Calculated properties

When the gas-phase dissociative electron attachment e⁻ + HfF(NMe2)2 → HfF(NMe2)⁻ + NMe2 is calculated with B2GP-PLYP-D3(BJ)//ωB97X-D3(BJ) (remark: not checked against measurements), the minimum energy thermochemically required for the reaction at 0 K is 3.55 eV.
When the gas-phase reaction V(OMe)4 → VH(OMe)3 + HCHO is calculated with PBE0-D3(BJ) (remark: not checked against measurements), the 298 K reaction enthalpy is 231.1 kJ/mol and the ΔS(298 K, 1 bar) for the reaction is 173 J/(mol K).
We ran r2SCAN on a suspended 0.48 nm diameter [111]-oriented nanowire of NTi [Fm-3m, #225] (modeled as a periodic Ti7N7 cell of 14 atoms) (remark: this method missed its lab check on elements' work functions; magnetic here, unlike the bulk, perhaps spuriously) and found that its electron work function is 3.21 eV.
When rock salt ZnO with Mg on 50% of the cation sites (stress-free, one quasi-random Zn24Mg24O48 cell) is calculated with PBEsol (remark: not checked against measurements), the a lattice parameter is 4.240 Å.
We ran RPBE on Si dangling-bond defect of the N_2O≡Si type near the interface of Si2N2O on Si(001) (3.5 Å into the amorphous Si2N2O from interface 1, total charge 0, reaction: Si-H + H′2 → Si-H′ + HH′) (remark: one path at one site in one model; not checked against measurements) and found that its energy of the initial state with respect to a lone neutral passivated site and a free H2 molecule is 1.17 eV, its ΔE_TS relative to a lone neutral passivated DB and H2 gas is 3.05 eV and its E_FS relative to isolated neutral passivated site + H2(g) is 0.54 eV.
When substitutional N at the O site in a-InGaZnO with In:Ga:Zn = 1:1:4 (O site, original bond lengths 1.82 Å (Ga), 1.89 Å (Zn), 1.92 Å (Zn), Fermi energy at the CBM, relative to ½N2 and ½O2) is calculated with r2SCAN (remark: a learned potential made the glass; not checked against measurements, and a related check on crystals missed; one site in one model; the holes would rather be in the valence band), the E_form, charge state +1 is 5.80 eV.
When Ir on In's site in bixbyite In2O3 [Ia-3] (in its lowest form at each charge) is calculated with HSE06 (remark: not checked against measurements), the defect relaxation volume for q = 0 is -5.7 Å3, the slope of the defect formation energy versus biaxial strain in the (001) plane (tensile positive) for charge state 0 is 62 meV/%, the lowest slope of formation energy vs. tensile strain among defect orientations, uniaxial stress along [110], charge 0 is 11 meV/% and the dE_f/dε for uniaxial stress ∥ [110] (ε > 0 in tension, q = 0, max. over orientations) is 31 meV/%.
We ran r²SCAN-D4//ωB97X-D3(BJ) on gaseous RuO(chd)(CO)2 (chd: 1,3-cyclohexadiene) (remark: a species has a lower, rearranged form) and found that its E(triplet) − E(singlet) is 51.7 kJ/mol.
We ran HSE06 on r²SCAN geometries on an In atom (neighbours O at 2.02, 2.07, 2.08 and 2.18 Å; nearest metal Ga at 2.98 Å; 1.85 Å from the defect) at an O vacancy holding one H (charge 0; as H on metal; the missing O was bonded to 2 In, 1 Ga and 1 Zn; nearest metals In at 1.9 Å, In at 2.1 Å, Zn at 2.2 Å, Ga at 3.3 Å and Ga at 3.4 Å) in InGaZnO4 (amorphous) (remark: not checked against measurements; a learned potential made the glass; it may ionize in a larger cell; this method's Ga and In couplings were 30 to 70% too small in two measured radicals; the isotropic part lacks core polarization; this form is never the stable one in HSE06) and found that its A_iso(¹¹⁵In) is 402 MHz, its ¹¹⁵In A-tensor principal value (smallest by absolute value) is 373 MHz, its ¹¹⁵In hyperfine coupling tensor principal component (intermediate in magnitude) is 377 MHz and its strongest principal hyperfine coupling to the indium-115 nucleus is 455 MHz.
We ran DD-r²SCAN on cadmium replacing aluminum in α-Al2O3 [R-3c, #167] (spin state with total moment 2 μB for defect charge +1 and 1 μB for defect charge 0) (remark: such values missed their lab check) and found that its vertical emission energy for recombination of a conduction band electron with the defect in charge state +1 is 7.43 eV, its vertical optical ionization energy, electron to the conduction band, initial charge state 0 is 9.46 eV, its vertical emission energy for recombination of a valence band hole with the defect in charge state 0 is 0.69 eV and its vertical valence-band-to-defect transition energy, initial charge +1 is 2.72 eV.
When a short-circuited Al(111)/wurtzite Al0.67Sc0.33N(0001)/Al(111) capacitor (8 cation planes thick, ordered alloy with zigzag chains of the rarer cation, fcc Al strained to fit the film, abrupt single-domain model, with 1 N added for each outermost cation at its top interface, at the top electrode) is calculated with TASK on r²SCAN+rVV10 geometries (remark: the same calculation in r2SCAN+rVV10 missed its lab check; an electrode reconstructed; a band edge is near the Fermi level in r2SCAN+rVV10, so carriers may spill into the film; includes any change in the interface's bonding), the n-type SBH difference between polarization states (away from minus toward the electrode) is 1.70 eV.
When Mg on Zr's site in monoclinic ZrO2 [P21/c] (charge -2, no free-carrier scattering, 1e20 defects/cm³) is calculated with PBEsol (partly with r²SCAN force constants) + T-matrix and Boltzmann transport (remark: the same calculation in r2SCAN missed its lab check on dopants that give free carriers; the defect's scattering is probably a little low; the host's anharmonic force constants fit less well than usual), the defect contribution to the mean phonon scattering rate at 1.5 THz is 4.4 ns⁻¹, the defect contribution to the mean phonon scattering rate at 2 THz is 15 ns⁻¹, the defect contribution to the mean phonon scattering rate at 3 THz is 69 ns⁻¹, the defect contribution to the mean phonon scattering rate at 4 THz is 76 ns⁻¹, the defect contribution to the mean phonon scattering rate at 6 THz is 97 ns⁻¹ and the defect contribution to the mean phonon scattering rate at 8 THz is 95 ns⁻¹.
We ran rev-vdW-DF2 on a stepped Ru(10-15) slab with one Ta-for-Ru substitution in its topmost atomic plane and found that its Ta height above the topmost atoms of the clean surface is 0.04 Å, its displacement Δr of Ta from its nominal lattice site is 0.10 Å, its minimum Ta–Ru interatomic distance is 2.56 Å, its Bader charge of the tantalum atom is 0.98 e and its greatest distance moved by a host atom is 0.06 Å.
When wurtzite Al0.75Sc0.25N containing 8.33 at.% yttrium relative to total cations ((0001) film, in-plane biaxial strain -1%, a single quasi-random Al32Sc12Y4N48 configuration) is calculated with r²SCAN+rVV10, the mean Z*_⊥(N), perpendicular to c is -2.77 e and the average Born effective charge of N along the c axis is -2.91 e.
When a slab model of the orthorhombic Pca21 HfO2 (110) surface (free-standing, 8 cation layers) (P ∥ c, 1 NH3(ads) per face, 36 Å² cell) is calculated with r²SCAN+rVV10 (remark: not checked against measurements; sensitive to the arrangement of H; the k-mesh can miss a band edge), the ionization energy averaged over both surfaces is 5.75 eV, the electron affinity χ (two-surface average) is 1.48 eV and the calculated band gap E_g (counting any surface states) is 4.28 eV.
When the gas-phase dissociative ionization e⁻ + MoO2(OMe)2 → MoO2(OMe) + OCH3⁺ (rearranged) + 2 e⁻ is calculated with ωB97M-V//ωB97X-D3(BJ) (remark: not checked against measurements), the minimum energy thermochemically required for the reaction at 0 K is 11.19 eV.
When the gas-phase reaction InEtCl2 → InHCl2 + C2H4 is calculated with PBE0-D3(BJ) (remark: not checked against measurements), the 298 K reaction enthalpy is 127.3 kJ/mol and the ΔS(298 K, 1 bar) for the reaction is 141 J/(mol K).
When an O vacancy near the interface of Al2O3 on GaN(0001) (2.7 Å into the amorphous Al2O3 from interface 1, the Ga face, (0001), of GaN against Al2O3, total charge 0, reaction: the O vacancy + H2 → 2 H on its cations) is calculated with r²SCAN+rVV10 (remark: one path at one site in one model; the reactants have a lower arrangement; not checked against measurements), the energy of the initial state with respect to the neutral site plus free H2 is 0.78 eV.
We ran r²SCAN+rVV10 with HSE06 band edges on a tantalum interstitial in h-BN [P63/mmc, #194] (remark: a lower state may be missing; spin-orbit coupling matters here, and is left out; less sure for a partly filled d or f shell; the host's gap may be too narrow) and found that its (+1/0) thermodynamic transition level above the valence band edge is 3.00 eV, its (+1/0) thermodynamic transition level below the conduction band edge is 2.51 eV, its (0/-1) thermodynamic transition level above the valence band edge is 4.55 eV and its (0/-1) thermodynamic transition level below the conduction band edge is 0.96 eV.
When SiMe3(NMe2) adsorbed on amorphous SiO2 with 4.1 Si-CH3 per nm² (not dissociated, surface concentration 0.69E14 cm-2) is calculated with ωB97M-V//r²SCAN+rVV10 (remark: not checked against measurements; one small patch, and a learned potential made the glass), the energy of adsorption, negative when adsorption is favorable is -0.68 eV.
When a two-atom system of uncharged Ni and Cs in free space (energies in the center-of-mass system, collision at zero impact parameter, lowest state found) is calculated with scalar-relativistic MP2 (remark: not checked against measurements; far from CCSD(T), as second order isn't enough), the closest-approach distance at 3 eV is 1.647 Å and the closest-approach distance at 10 eV is 1.536 Å.
We ran PBE0-D3(BJ)/SMD//B3LYP-D4 on the cleavage of the Si–N bond of the silicon nitride cluster model Si(NH2)(OH)2-NHSiH3 by HF in aqueous solution (3 added explicit waters, c(etchant) = 1 mol/L, along the associative path) (remark: this method missed its lab check) and found that its free energy of the product complex with respect to the isolated reactants at 25 °C is -68.5 kJ/mol.
When the aqueous conversion of [VO2(H3PO4)(H2O)3]⁺ (distorted octahedral, singlet, ligand bound by 1 phosphoryl O, protonated at phosphoryl O ×3) to [VO2(H3PO4)(H2O)2]⁺ (trigonal bipyramidal, singlet, ligand bound by 1 phosphoryl O, protonated at phosphoryl O ×3) (balanced by liquid water; ligand, in any protonation state: phosphate) is calculated with PBE0-D3(BJ)/SMD//B3LYP-D4 with no outer waters (remark: not checked against measurements), the standard Gibbs energy change (ΔG°, 25 °C) is 0.2 kJ/mol.
When an N dangling bond (backed by three Ga) with added H near the interface of SiO2 on the polar faces of GaN (1.1 Å into the GaN from interface 2, the N face, (000-1), of GaN against SiO2) is calculated with r2SCAN (remark: one site in one model; a lower structure may be missing; not checked against measurements), the E_b(H) at constant q = 0 (vs. free H atom, E_b > 0 means bound) is 4.92 eV, the H binding energy E_b (free-atom reference, E_F at the GaN VBM, positive = bound) is 4.92 eV, the E_bind(H) (isolated-atom reference, exothermic positive, E_F at midgap of GaN) is 4.92 eV and the E_b vs. free H atom (E_F = E_c of GaN, > 0 if bound) is 3.75 eV.